DFT results

NaScBi2O6 (No. 146)
functional: N12
hole eff. mass (directional harmonic avg.): 2.114 m_0